* VMo (space group Fd-3m): PET-OMAD-S (machine-learned potential) Voigt–Reuss–Hill shear modulus 56.87 GPa, modulus of elasticity (Hill average) 156.8 GPa, elastic modulus C$_{11}$ 335.4 GPa, elastic modulus C$_{12}$ 155.5 GPa, elastic modulus C$_{44}$ 41.47 GPa, ν (Hill average) 0.379
* ScZrFeGe2 (space group C2/m): r2SCAN DOS near E$_{F}$ (about ±0.4 eV) 0.663 states/eV per atom
* Ga$_{5}$InTeSe$_{2}$S$_{3}$ (space group No. 8): rMS-RPBEl (remark: doubtful: it includes the strain energy of another functional's geometry) enthalpy of mixing ΔH$_{mix}$ from the Cm end members InGa$_{5}$TeSe$_{5}$ and InGa$_{5}$TeS$_{5}$ 4.418 meV atom⁻¹
* InAuNi$_{2}$Sb (space group No. 156), (11-20) surface, film thickness 4.2 Å: LDA workfunction 4.70 eV